At the PBEsol level, a 3-atom Ru nanocluster on the Si(100)-(2×1) surface whose dimer atoms are each terminated by one H (lowest form found, including any reaction with the surface) (remark: the same calculation in r2SCAN+rVV10 missed its lab check; an atom lies within the surface; the lowest form lies wholly beneath the top layer; it reacts with the surface, and a lower structure may well be missing) shows a binding energy per atom against isolated adatoms (positive if bound) of 0.56 eV and an energy per atom relative to the bulk metal of 0.92 eV.